Within r2SCAN+rVV10, the reaction OH* + Si(nBu)(OH)3 → C4H11O3Si* + H2O (Si(nBu)(OH)3 = butyltrihydroxysilane) on non-crystalline Al₂O₃ with 7.2 surface OH groups per square nanometer (1.11 nm² surface unit cell) (remark: one patch of a glass that a learned potential made; the slab has a lower form) is found to have a dTS(H–O) of the bond formed in the reaction of 1.19 Å, a dTS(Al–O) of the bond formed in the reaction of 2.10 Å, an O–H separation at the saddle point for the bond that breaks of 1.23 Å, an Al–O separation at the saddle point for the bond that breaks of 1.84 Å and a lower bound for the imaginary normal-mode frequency of the first-order saddle point of 244 1/cm. The reaction C2H5O* + H* → EtOH at a full inhibitor layer of ethanol (bound by EtOH + OH* → C2H5O* + H2O; 3.4 per nm²) on non-crystalline SiO₂ with 4.1 surface OH groups per square nanometer (1.45 nm² surface unit cell) was studied in r2SCAN+rVV10 (remark: one patch of a glass that a learned potential made; the slab has a lower form), where its dTS(H–O) of the bond formed in the reaction equals 1.05 Å, its dTS(O–Si) of the bond formed in the reaction equals 2.05 Å, its O–H separation at the saddle point for the bond that breaks equals 1.46 Å, its O–Si separation at the saddle point for the bond that breaks equals 1.78 Å, its lower bound for the imaginary normal-mode frequency of the first-order saddle point equals 336 1/cm and its zero-point energy (ZPE) correction to the activation barrier equals -0.06 eV.